HSE06 gives tungsten incorporated on the gallium sublattice (W$_\text{Ga}$) in α-gallia (remark: spin-orbit coupling matters here, and is left out; less sure for a partly filled d or f shell; the host's gap may be too narrow) a transition level above valence band (+3/+2) of 2.80 eV, a transition level below conduction band (+3/+2) of 1.84 eV, a transition level above valence band (+2/+1) of 3.40 eV, a transition level below conduction band (+2/+1) of 1.24 eV, a transition level above valence band (+1/0) of 4.20 eV and a transition level below conduction band (+1/0) of 0.44 eV.

dielectric-dependent range-separated hybrid r2SCAN gives H adsorbed on free-standing monolayer 1T-ZrS$_{2}$ (remark: a shallow level, mostly set by the cell's size; depends on the cell's size; such values missed their lab check) a transition level above valence band (+1/0) of 2.18 eV, a transition level below conduction band (+1/0) of 0.68 eV and a transition level relative to the vacuum level (+1/0) of -5.32 eV.

HSE06 predicts that sulfur incorporated on the oxygen sublattice (S$_\text{O}$) in trigonal lithium metaniobate (remark: a less sure level; the host's gap is unsure) has a transition level above valence band (+2/0) of 2.80 eV and a transition level below conduction band (+2/0) of 2.43 eV.

HSE06 predicts that the chromium interstitial (Cr$_\text{i}$) in ordered In$_{0.75}$Al$_{0.25}$As (No. 215) (ordered alloy) (remark: a lower state may be missing; spin-orbit coupling matters here, and is left out; less sure for a partly filled d or f shell; a charge may not be stable; this method missed its lab check) has a transition level above valence band (+2/+1) of 0.09 eV and a transition level below conduction band (+2/+1) of 0.95 eV.

HISS gives a vacancy of O in HfSiO4 (I41/amd) (net spin 1 μB at charge -1 and 0 μB at charge -2) (remark: one charge is never the lowest (negative U); the spin is unsure; this method missed its lab check) a transition level above valence band (-1/-2) of 7.09 eV and a transition level below conduction band (-1/-2) of 1.12 eV.

HSE06 predicts that Zr on Al's site in AlSb (F-43m) (remark: spin-orbit coupling matters here, and is left out; less sure for a partly filled d or f shell; this method missed its lab check) has a transition level above valence band (+1/0) of 0.80 eV, a transition level below conduction band (+1/0) of 0.96 eV, a transition level above valence band (0/-1) of 1.38 eV and a transition level below conduction band (0/-1) of 0.38 eV.

HSE06 + a hydrogenic model with r2SCAN's band mass gives C on Te's site in alpha-GeTe (R3m) (remark: spin-orbit coupling matters here, and is left out; this method missed its lab check) a transition level above valence band (0/-1) of 0.00 eV, a transition level below conduction band (0/-1) of 0.72 eV, a transition level above valence band (-1/-2) of 0.00 eV and a transition level below conduction band (-1/-2) of 0.72 eV.

HSE06 gives phosphorus incorporated on the nitrogen sublattice complexed with phosphorus incorporated on the nitrogen sublattice (P$_\text{N}$–P$_\text{N}$) in gallium mononitride (minimum-energy configuration at every charge state) (remark: not checked against measurements) a transition level above valence band (+2/0) of 0.84 eV, a pressure coefficient of the transition level's height above the valence band (+2/0) of 5 meV/GPa and a pressure coefficient of the transition level's depth below the conduction band (+2/0) of 33 meV/GPa.

rev-vdW-DF2 predicts that Ti_Mo point defect in suspended monolayer 2H-MoTe$_{2}$ (remark: such values missed their lab check) has a transition level above valence band (+1/0) of -0.19 eV, a transition level below conduction band (+1/0) of 1.29 eV, a transition level relative to the vacuum level (+1/0) of -5.27 eV, a transition level above valence band (0/-1) of 0.41 eV, a transition level below conduction band (0/-1) of 0.70 eV and a transition level relative to the vacuum level (0/-1) of -4.67 eV.

HSE06 + a hydrogenic model with r2SCAN's band mass predicts that lanthanum incorporated on the zinc sublattice (La$_\text{Zn}$) in zinc monoselenide (remark: less sure for a partly filled d or f shell; the host's gap may be too narrow; this method missed its lab check) has a transition level above valence band (+1/0) of 2.40 eV and a transition level below conduction band (+1/0) of 0.02 eV.

r2SCAN+rVV10 predicts that Fe_Mo point defect in suspended monolayer 2H-MoSe$_{2}$ (remark: such values missed their lab check) has a transition level above valence band (+2/+1) of -0.53 eV, a transition level below conduction band (+2/+1) of 2.10 eV, a transition level relative to the vacuum level (+2/+1) of -6.11 eV, a transition level above valence band (+1/0) of 0.27 eV, a transition level below conduction band (+1/0) of 1.30 eV and a transition level relative to the vacuum level (+1/0) of -5.31 eV.

r2SCAN+rVV10 + spin-orbit coupling predicts that H adsorbed on free-standing monolayer 1T-ZrSe$_{2}$ (remark: a shallow level, mostly set by the cell's size; depends on the cell's size; such values missed their lab check) has a transition level above valence band (+1/0) of 0.51 eV, a transition level below conduction band (+1/0) of 0.18 eV and a transition level relative to the vacuum level (+1/0) of -5.32 eV.